Within RPBE ΔSCF on r2SCAN+rVV10 geometries, a surface Rh atom (bonded to H and 9 Rh, and to Si of the adsorbate; 0.1 Å above the adsorbate-free surface's top heavy atom; one of 3 alike) beside reacted SiH3(NEt2) (split into C4H10NSi (on Rh) and 3 × H (on Rh)) on uncovered (111) face of rhodium (1.01 nm⁻² coverage) (remark: its lab check passed, but had no case like this; other products may be lower) is found to have a Rh 3d5/2 BE (vs. EF, one-point calibration to experiment) of 307.01 eV and an EB(Rh 3d5/2) − EB(substrate Rh 3d5/2) of -0.21 eV.